Computed values

Compound & Space group & Method & Bulk modulus [GPa] \\
\hline
Ba2C3 & C2/m & r2SCAN & 50 \\
Ta$_{2}$SbSe$_{2}$ & P2$_{1}$/m, #11 & r2SCAN+rVV10 & 89 \\
NiV2O6 & C2/m & r2SCAN+U & 64 \\
Ti$_{3}$TcRu$_{2}$ & Cmmm, #65 & r2SCAN & 225 \\